Simulation summary

## AuZnGa, slab model of the (101̄0) surface, about 12 Å thick, orientation given in the ordered crystal's axes, with mercury in place of the outermost gold
DFT (PBEsol) results
near-Fermi-level density of states (DOS, window half-width ≈ 0.2 eV): 0.354 states/eV per atom